We ran r2SCAN+rVV10 on the reaction Si-O + HCl → Si-Cl + H-O of one molecule with one Si-O bond in low-density amorphous form of SiO₂ (site selected as typical, Si–O distance 1.62 Å, first shell of 4 O for the attacked Si and 2 Si for the leaving O, Si–O–Si = 129°) (remark: barely checked against measurements; the glass is a bond-switching model; probably about 0.2 eV too low, to judge by coupled cluster on molecules) and found that its relative TS energy ΔE_TS (w.r.t. the gas-phase reactant and guest-free glass) is 1.58 eV and its activation energy relative to the molecule's lowest-energy state next to the bond is 1.86 eV.